Calculated properties

Crystal & Space group & Functional & Percent change in lattice parameter a per 1% change in volume & Percent c-axis strain at 1% volumetric strain \\
\hline
tetragonal LaVO4 & I41/amd & DFT (r2SCAN) & 0.43 & 0.15 \\